DFT results

Crystal, Space group, System, Theory, Result
Na2VO3, "Cmc21, no. 36", -, HSE06, computed VBM–CBM gap 2.91 eV
CuGaSiTe2Se2, "C2, no. 5", -, HSE06, computed E_g^dir 2.21 eV
RbGaPo2, "I4/mcm, no. 140", -, r²SCAN, E_f -0.67 eV/atom
Hf6HgZn2C4Bi, "P21/m, no. 11", -, r²SCAN, E_f -0.73 eV/atom
Sr4SiTeSe, Pnma, -, G0W0 with spin-orbit coupling, computed VBM–CBM gap 1.13 eV
LiBeSnPN4, "I-4, no. 82", -, r²SCAN, ρ_calc 4.59 g/cm3; energy relative to the most stable decomposition products 37 meV atom⁻¹; crystal binding energy relative to isolated atoms 4.61 eV/atom
BaGeSiO5, "P21/m, no. 11", -, HSE06, cell volume per atom 16.0 Å³/atom
Sr4Co3IrO12, "Im-3m, no. 229", -, r²SCAN, magnetic moment 0.61 μB/atom
CsCl-type CaPd, "Pm-3m, no. 221", -, r²SCAN, shear modulus 23 GPa; tensile modulus 61 GPa
Li2PbHgTe4, "I-42m, no. 121", -, r2SCAN+rVV10, incompressibility 28 GPa
Na4Al3HSi3O12, "P-43n, no. 218", -, HSE06, computed E_g^dir 5.65 eV
Ge2TeSe, R3m, (0001) surface, r²SCAN, specific surface energy 0.05 J/m^2